DFT results

| crystal | space group | system | functional | result | experiment |
|---|---|---|---|---|---|
| gallium(III) antimonide | - | biaxially strained by +1.5% in the (110) plane | PBE | density 5.183 g/cm³; mean distance to the nearest neighbour 2.702 Å; shortest distance from Ga to its first shell of neighbours 2.702 Å; longest distance from Ga to its first shell of neighbours 2.721 Å; strain normal to the (110) plane -0.755 % | unstrained GaSb (zincblende, F-43m): density = 5610 kg/m³ (298 K) |
| Ag1 As2 Sn2 | R-3m | - | r2SCAN | density 6.895 g/cm³; mean distance to the nearest neighbour 2.745 Å; lattice constant a 3.999 Å; lattice constant c 25.83 Å; mean distance from the Ag site to its 6 nearest neighbours 2.850 Å | - |
| cubic tantalum(IV) carbide | - | biaxially strained by +2.25% in the (110) plane | PBEsol | density 14.21 g/cm³; mean distance to the nearest neighbour 2.229 Å; shortest distance from Ta to its first shell of neighbours 2.229 Å; longest distance from Ta to its first shell of neighbours 2.270 Å; strain normal to the (110) plane -1.440 % | unstrained TaC (fcc, Fm-3m): density = 14.48 g/cm³ |
| K2NiF4-type Ba2RuO4 | - | - | PBEsol | density 7.094 g/cm³; mean distance to the nearest neighbour 2.189 Å; lattice constant a 3.932 Å; lattice constant c 13.31 Å; mean distance from the Ba site to its 7 nearest neighbours 2.754 Å | a = 3.99, c = 13.43 Å (K2NiF4 type, powder, synthesised at 65 kbar and 1200 C, x-ray diffraction) |